According to transition-state theory on rev-vdW-DF2//r2SCAN+rVV10, the etch step (*O)SiF3 + HCl(g) → *OH + SiClF3(g) (HCl breaking the last Si-O back bond; once the site has reacted with 1 HF) on amorphous SiO2 with an OH coverage of 4.1 nm⁻² (initial Si site coordination: 3 F at 1.56/1.57/1.57 Å + 1 O at 1.59 Å, A_cell = 1.45 nm²) (remark: r2SCAN+rVV10 missed its lab check on barriers; one patch of a glass that a learned potential made; one site of one small amorphous model; the surface is metastable, as it has a lower form) has a log10 of the reaction rate per free site (s⁻¹) from the gas at 1 Torr and 25 °C of -14.7, a log10 of the reaction rate per free site (s⁻¹) from the gas at 1 Torr and 250 °C of -7.6, a log10 of the reaction rate per free site (s⁻¹) from the gas at 1 Torr and 600 °C of -3.7, a base-10 logarithm of the forward rate constant in s⁻¹ at 25 °C, with the adsorbed state as the initial state of -9.5, a base-10 logarithm of the forward rate constant in s⁻¹ at 250 °C, with the adsorbed state as the initial state of -0.4 and a base-10 logarithm of the forward rate constant in s⁻¹ at 600 °C, with the adsorbed state as the initial state of 4.5.

According to transition-state theory on HSE06-D3(BJ)//r2SCAN+rVV10, the reaction BCl3(g) + H* → BCl2* + HCl(g) (exchange with a surface group; the two bonds swap partners) at a surface Si atom at a step's edge on Si(001)-(2×1)-H surface with SB steps (unrebonded) (lateral cell area of 4.73 nm²) (remark: not checked against measurements) has a log10 of the reaction rate per free site in s⁻¹ from the gas at 1 Torr and 400 °C of -10.0, a log10 of the reaction rate per free site in s⁻¹ from the gas at 1 Torr and 600 °C of -7.2, a log10 of the reaction rate per free site in s⁻¹ from the gas at 1 Torr and 800 °C of -5.4, a log10 of the reaction rate per free site in s⁻¹ from the gas at 1 Torr and 1000 °C of -4.1, a base-10 logarithm of the rate constant (s⁻¹) at 400 °C, with the adsorbed state as the initial state of -2.2 and a base-10 logarithm of the rate constant (s⁻¹) at 600 °C, with the adsorbed state as the initial state of 1.1.